Computed values

## orthorhombic GaNb3N (No. 63), (001)-plane biaxial strain: +1.6%, cell clamped out of plane
hybrid DFT (HSE06) results
DOS within ~0.2 eV of EF: 0.398 states/eV per atom
energy relative to the unstrained structure: 11.23 meV per atom
avg. in-plane stress (+ = tension): 7.484 GPa

## TeSe2 (P21)
DFT-LDA results
calculated electronic band gap: 0.68 eV

## cubic CdO (No. 225)
optB86b-vdW results
DOS within ~0.2 eV of EF: 0.255 states/eV per atom
average vF: 2.187 10⁵ m/s

## BeZnSeTe (Pmm2), -1% biaxial strain in the (010) plane
evGW@r2SCAN results
calculated Eg^dir: 2.771 eV

## tetragonal Sn2Cd2Se3Te (No. 99)
PET-OMAD-S (machine-learned potential) results
E_f: -0.40 eV/atom

## tetragonal MnZrGe (No. 139), [001] axis strained uniaxially by +1.5%
DFT (PBEsol) results
cell length a: 3.737 Å
unit cell dimension c: 13.75 Å
ρ: 7.569 g cm⁻³
average nearest-neighbor distance: 2.572 Å
shortest Zr–neighbor distance in the first coordination shell: 2.727 Å
maximum first-shell bond length around zirconium: 2.986 Å

## tetragonal Pb2La4O (No. 139), under uniaxial strain of -3.6% in the [100] direction, other dimensions fixed
DFT (PBEsol) results
DOS within ~0.2 eV of EF: 1.172 states/eV per atom
energy relative to the unstrained structure: 15.27 meV per atom
longitudinal stress in uniaxial tension (+) or compression (−): -4.729 GPa

## tetragonal Sn6CoLa (No. 123)
OFR2 results
calculated electronic band gap: 0.00 eV

## hexagonal SnCdSSe (No. 186)
r2SCAN+rVV10 results
E_f: -0.38 eV/atom

## orthorhombic Ga4AuPdTi2 (No. 38)
DFT (PBEsol) results
DOS within ~0.2 eV of EF: 0.700 states/eV per atom

## tetragonal AlFe2LaO6 (No. 123)
DFT (PBEsol) results
remark: doubtful
E_f: -1.79 eV/atom

## monoclinic SnNb2Te6 (No. 12)
r2SCAN+rVV10 results
DOS within ~0.2 eV of EF: 0.473 states/eV per atom

## trigonal GaInTe2 (No. 156)
PBEsol+D3(BJ) results
calculated electronic band gap: 0.23 eV

## NbS (P-6m2), -1% biaxial strain in the (10-10) plane
BEEF-vdW results
DOS within ~0.2 eV of EF: 0.633 states/eV per atom
average vF: 5.523 10⁵ m/s
energy relative to the unstrained structure: 3.649 meV per atom
avg. in-plane stress (+ = tension): -3.543 GPa

## hexagonal Ti7HfS8 (No. 187)
WC results
remark: doubtful: the average over energy may be far from the value at the Fermi level itself, and can even change the other way
DOS within ~0.4 eV of EF: 0.329 states/eV per atom

## trigonal Pd2PtCoSi5 (No. 156)
HSEsol results
calculated electronic band gap: 0.00 eV

## MnPtCu2 (P4/mmm), at 5 GPa
DFT (PBEsol) results
calculated electronic band gap: 0.00 eV

## monoclinic Pt4K2SeS5 (No. 8), in the Rb2Pt4SeS5 lattice
DFT (r2SCAN) results
remark: doubtful: two programs disagree under PBEsol
directionally averaged hole effective mass (harmonic mean): 1.287 m_e

## monoclinic Zn2Cd4S3Te3 (No. 8), (001) plane strained biaxially by -1%
hybrid DFT (HSE06) results
maximum first-shell bond length around sulfur: 2.576 Å
strain along the (001) plane normal: 0.778 %

## hexagonal SnSSe (No. 186)
DFT-LDA results
remark: without LO-TO splitting
ω_max(Γ): 321 cm-1

## rhombohedral CdPb4Se5 (No. 166)
DFT (PBEsol) results
remark: doubtful: the gap is so narrow that the bands may be inverted
conduction-band effective mass: 0.12 m_e

## Pb2TiRuO6 (P4/mmm)
TPSS results
remark: doubtful: it includes the strain energy of another functional's geometry
E_f: -1.70 eV/atom

## tetragonal KRbH2I4 (No. 97), ordering with I422 symmetry, 33% of pairs unlike
MACE-MPA-0 (machine-learned potential) results
relative energy vs. the I422 ordering with 100% heteroatomic pairs: -1.058 meV per atom

## Ca4CoNi3Ga8 (Cm)
hybrid DFT (HSE06) results
E_f: -0.44 eV/atom